DFT results

Within r2SCAN meta-GGA, Sc12Ni6Sn [Im-3] is found to have a Sc 3d orbital occupancy per atom of 1.9, a band center ε_3d − EF of occupied Sc states of -1.52 eV, a Ni 3d orbital occupancy per atom of 8.9, a band center ε_3d − EF of occupied Ni states of -2.24 eV, a Sn 5s orbital occupancy per atom of 1.4 and a band center ε_5s − EF of occupied Sn states of -7.86 eV.
MgSc5Se8 [F-43m, cubic] was studied in r2SCAN+rVV10, where its interband ε2 at 3 eV equals 8.3 and its interband ε2 at 5 eV equals 8.8.
Within r2SCAN meta-GGA, MgSiAsP [I212121] is found to have a shear modulus of elasticity of 34.9 GPa, a Young's modulus E of 90.2 GPa, a Poisson's coefficient ν of 0.29, a density of 2.98 g cm⁻³, a bulk modulus of elasticity of 71.1 GPa and an elastic anisotropy index Aᵁ of 1.2.
AgPdCl4 [P-1, triclinic] was studied in HSE06 hybrid DFT, where its size of the largest magnetic moment inside any silver atomic sphere equals 0.39 Bohr magnetons and its size of the largest magnetic moment inside any chlorine atomic sphere equals 0.12 Bohr magnetons.
Within r2SCAN+U, Sr6Co3ScO12 [P1, triclinic] is found to have a Co 3d orbital occupancy per atom of 7.1, an occupied Co 3d band center relative to the valence band maximum of -2.65 eV, a Sc 3d orbital occupancy per atom of 1.3, an occupied Sc 3d band center relative to the valence band maximum of -2.47 eV, an O 2p orbital occupancy per atom of 5.2 and an occupied O 2p band center relative to the valence band maximum of -2.12 eV.
Within r2SCAN + spin-orbit coupling, SrPb5Br12 [C2/m, monoclinic] is found to have a valence-band spin splitting of 0.00 meV, a coefficient α of the SOC-induced valence-band spin splitting of 0.00 eV Å, a conduction-band spin splitting of 0.00 meV and a CB spin-splitting coefficient α of 0.00 eV Å.
Within r2SCAN+rVV10, BaRhSb [P21/c, monoclinic] is found to have a Rh–Sb nearest-neighbor distance of 2.56 Å and a Ba–Rh nearest-neighbor distance of 3.04 Å.
Ti6Pt5Cu [C2/m, monoclinic] was studied in r2SCAN meta-GGA, where its average volume per atom equals 15.2 Å3/atom.